First-principles data

Q: What does HSE06 give for BaY2Ag3 (P4/mmm)?
A: The theoretical band gap is 0.00 eV.

Task: estimate the PBEsol+DMFT result for a film with its surfaces parallel to the (100) planes of ZrCoBC (~10 Å thick, indexed on the ordered crystal's axes).
Answer: largest lasting moment of a d shell in the paramagnet 0.304 μB, largest instantaneous moment of a d shell 1.470 μB and mass enhancement of the quasiparticles 1.276

Task: estimate the HSE06 result for scandium copper oxide (Sc3CuO) (Cmcm, no. 63).
Answer: density of states within about 0.4 eV of the Fermi level 0.592 states/eV per atom

Q: What does HSE06+D3(BJ) give for a neutral Se vacancy (site 4 of 5) in SnPt4Se10 (P-3m1) (45-atom cell)?
A: The density of states within about 0.4 eV of the Fermi level is 0.142 states/eV per atom.